First-principles data

Compound  Symmetry  Functional  Remark  Formation energy from the elements [eV per atom]
Sr3Ag2Mg2P4  P-3m1, trigonal  optB88-vdW  doubtful: it includes the strain energy of another functional's geometry  -1.0
NiAu2Sn2  P-6m2, hexagonal  DFT-PBEsol  -  -0.2
ErGeS  P4/nmm, tetragonal  MACE-MPA-0 (machine-learned potential)  -  -1.3
NiZnAl4  I41/amd, tetragonal  DFT-r2SCAN  -  -0.3
Ca2CdCuGa6  C222, orthorhombic  SCAN  doubtful: it includes the strain energy of another functional's geometry  -0.4
RePt5  Cmmm, orthorhombic  DFT-r2SCAN  -  0.0
Ta3Al2  P4/mbm  DFT-PBEsol  -  -0.2
Ta6Ni3Pt  Amm2, orthorhombic  DFT-PBEsol  doubtful: it relaxed to a cell whose proportions differ from the given one's by over 8%  -0.3
LiAg2NbS4  P-42m, tetragonal  DFT-r2SCAN  -  -0.8
Ta3MoN4  P-6m2, hexagonal  DFT-HSE06  -  -1.0
Ag4PbSiS6  Cm, monoclinic  DFT (LDA)  -  -0.3
ordered Sn0.25Si0.625Ge0.125  Pm, monoclinic  r²SCAN+rVV10  doubtful: it includes the strain energy of another functional's geometry  0.1
Nb3AsP2  P-6m2, hexagonal  DFT (LDA)  -  -1.0
HfTa4NbC6  P3m1  DFT-r2SCAN  -  -0.8
Mo2IrRh  Pmm2, orthorhombic  mBEEF  doubtful: it includes the strain energy of another functional's geometry  -0.3
CsZn2BO3Cl2  R32, rhombohedral  SevenNet-0 (machine-learned potential)  -  -1.9
SrAgSi3  I4mm  DFT-PBEsol  -  -0.3
RbCdIrI2Br2Cl2  P1, triclinic  DFT-r2SCAN  -  -1.1
TiRuIr6  P4/mmm, tetragonal  DFT-r2SCAN  -  -0.4
NiPd2Zn  Fm-3m, cubic  mBEEF  -  -0.3
Hf2ZrAl  P4/mmm, tetragonal  SCAN+rVV10  -  -0.3
Al3Bi2SbO6  C2/m  DFT (LDA)  -  -2.3
CuGe2Bi3  Imm2  DFT-PBEsol  -  0.3
Pd2Cd5Au  Cmmm, orthorhombic  DFT-r2SCAN  -  -0.3